With HISS, we obtain for an oxygen-site vacancy in monoclinic HfZrO4 (hafnium zirconate) in Pc, #7 (on the O site with 2 Hf + 1 Zr neighbours at a mean 2.11 Å, net spin 0 μB at charge +2 and 1 μB at charge +1) (remark: such values missed their lab check) an emission width at 0 K (electron capture at charge +2) of 0.51 eV.
With r²SCAN+rVV10, we obtain for the reaction Si-CH3 + HCl → Si-Cl + CH4 of one molecule with one Si-CH3 bond in OSG (SiCOH) with two methyl groups per three Si atoms (modeled as Si27C18O45H54) (at one 1.85 Å bond picked as typical, with the attacked Si bonded to 3 O and 1 C, and the leaving C to 3 H and 1 Si at angles of 108°, 112° and 113° to the bond, with the molecule beside it, before it reacts) (remark: the glass is a bond-switching model) a distance from the attacked Si to the leaving C of 1.85 Å, a distance from the attacked Si to the molecule's Cl of 3.73 Å, a distance from the molecule's Cl to the transferred H of 1.31 Å and a distance from the leaving C to the transferred H of 2.99 Å.
Calculations on the reaction HCOOH* → COOH* + H* on Rh(111) precovered with 6.0 Cl per nm² (1.01 nm² cell) with RPBE//rev-vdW-DF2 (remark: the clean surface's value is doubtful) yield an energy of the transition state less that on the clean surface, both relative to the gas of 0.27 eV.
Calculations on tetragonal Mo5Ge3 in I4/mcm, #140 (r2SCAN structure) with LAK + Boltzmann transport with a constant mean free path (remark: the same calculation in r2SCAN missed its lab check) yield an apparent carrier density from the size of the mean Hall coefficient at 295 K of 1.86 ×10²² cm⁻³ and a Hall mobility at 295 K per nm of mean free path of 2.01 cm²/(V s).
Calculations on oxygen vacancies in rhombohedral ZnInGaO4 (IGZO) in R3m, #160 (ordered model, (1 Ga + 3 Zn)-coordinated O site, neutral, 1e20 defects/cm³) with r²SCAN + T-matrix and Boltzmann transport (remark: this method missed its lab check; the real, disordered material conducts heat much less well; a lower structure may have been missed; this charge state may not be the stable one) yield a mean phonon-defect scattering rate (0.5 THz) of 0.051 ns⁻¹, a mean phonon-defect scattering rate (1 THz) of 0.89 ns⁻¹, a mean phonon-defect scattering rate (1.5 THz) of 6.7 ns⁻¹, a mean phonon-defect scattering rate (2 THz) of 68 ns⁻¹, a mean phonon-defect scattering rate (3 THz) of 67 ns⁻¹ and a mean phonon-defect scattering rate (4 THz) of 76 ns⁻¹.
With HSE06-D3(BJ)//r²SCAN+rVV10, we obtain for the reaction Ge-H* + SiMe3(NMe2) → Ge-SiMe3* + HNMe2 (SiMe3(NMe2) = (dimethylamino)trimethylsilane) on Si0.5Ge0.5(100)-(2×1), with one H on each dimer atom (1.22 nm² cell) (remark: not checked against measurements; one random arrangement of the alloy) a reaction energy (from the separated reactants to the adsorbed products) of -0.67 eV, a reaction energy (from the separated reactants to the separated products) of -0.32 eV and a desorption energy of the gaseous product of 0.35 eV.
With r²SCAN molecular dynamics, we obtain for the recoil ejection of CH3 from the surface of Si(111), with one CH3 on each top Si atom (kick along the outward normal to the group CH3 as a whole, which has 1 C-Si bond to the surface and whose C lies 0.40 Å below the highest atom, 1.15 nm² cell at 0 K, one trajectory after a recoil of 3.687 eV) a force pulling the CH3 back (at 8.21 fs) of 2.70 eV/Å, a force pulling the CH3 back (at 18.71 fs) of 2.06 eV/Å, a force pulling the CH3 back (at 32.21 fs) of 0.90 eV/Å, a force pulling the CH3 back (at 51.71 fs) of 0.42 eV/Å and a force pulling the CH3 back (at 77.21 fs) of 0.21 eV/Å.
With HSE06, we obtain for H_i defect in amorphous In-Zn oxide, cation ratio In:Zn = 2:1 (168-atom sample no. 6, Fermi level at the conduction band minimum, against ½H2) (remark: a learned potential made the glass; not checked against measurements; includes a lasting rearrangement of the glass) a formation energy at the most stable site (charge -1, as a hydroxyl beside two trapped electrons) of 0.45 eV.
Calculations on the gas-phase reaction MnCl2 → MnCl + Cl with ωB97M(2)//PBE0-D3(BJ) yield a bond dissociation enthalpy at 298 K of 434.2 kJ/mol.
Calculations on Ag in Fm-3m with PBEsol + non-self-consistent spin-orbit coupling on rescaled r²SCAN geometries (remark: not checked against measurements) yield a bulk ballistic conductance per area at 300 K (along [110]) of 0.925 ×10¹⁵ S/m².
With r²SCAN, we obtain for wurtzite AlN with Si on 8.33% of the cation sites and C on 8.33% of the anion sites (stress-free, one quasi-random Al44Si4C4N44 cell) a longitudinal sound speed along c at open circuit of 11.18 km/s.
With ωB97M-V//ωB97X-D3(BJ), we obtain for the gas-phase dissociation GeCl4(NHMe2)⁻ → GeCl4⁻ + HNMe2 (remark: not checked against measurements) a dissociation energy at 0 K of 0.34 eV.